Calculated properties

| Compound | Space group | System | Functional | Electron affinity [eV] |
|---|---|---|---|---|
| SrCaMgP2 | - | (110) film, about 8 Å thick (on the ordered crystal's own axes), with Hg for the outermost Ca | HISS | 2.64 |
| β-AgGaO2 | - | (010) surface plane, slab thickness = 14.2 Å | r2SCAN | 5.51 |
| Ga2AlB2As5 | R3m | (11-20) surface plane, slab thickness = 7.5 Å | GAM | 3.99 |
| NdY3S6 | P21/m | (001) surface, 10.6 Å film | HSE06 | 3.37 |